Calculated properties

Task: estimate the DFT (r2SCAN) result for FeIrTaZn (F4̄3m).
Answer: CIELAB lightness 74, a* (CIELAB colour) -1, CIE b* 1 and metric chroma C*ab 1

Q: What does DFT (r2SCAN) give for B₄Ir₅Sc₂ (Fmmm)?
A: The 44 component of the elastic stiffness tensor in Voigt notation is 89.5 GPa, the 55 component of the elastic stiffness tensor in Voigt notation is 94.8 GPa and the 66 component of the elastic stiffness tensor in Voigt notation is 110 GPa.

Q: What does DFT (r2SCAN) give for PRh₂Sn (Pmmn)?
A: The 44 component of the elastic stiffness tensor in Voigt notation is 51.9 GPa, the 55 component of the elastic stiffness tensor in Voigt notation is 35.7 GPa and the 66 component of the elastic stiffness tensor in Voigt notation is 85.3 GPa.

Task: estimate the DFT (r2SCAN) result for Fr2Pb3O6 (C2/m).
Answer: enthalpy of formation -1.14 eV atom⁻¹